Simulation summary

formula & symmetry & system & method & result \\
\hline
PrYO2Te & No. 129 & temperature: 300 & r2SCAN meta-GGA & largest eigenvalue of κ_lat (r2SCAN, phonon BTE, T = 300 K) 5.65 W/(m·K); isotopically pure average lattice thermal conductivity at 300 K (r2SCAN, BTE) 4.29 W/(m·K); fractional four-phonon contribution to the inverse lifetime of heat-carrying phonons at 300 K from Boltzmann transport theory at the r2SCAN level 8 %; r2SCAN BTE mean free path Λ50 at 50% thermal conductivity accumulation at 300 K 6.1 nm \\
AlB & No. 194 & - & r2SCAN meta-GGA & ΔEf 0.01 eV/atom \\